First-principles data

Au2MgSiSe2Te2 (C2, no. 5), in the unit cell of Au2CdSiSe2Te2 by PBEsol => theoretical smallest direct gap 0.810 eV
GeAlSbSe (P3m1, no. 156) by B3PW91 => theoretical smallest direct gap 1.711 eV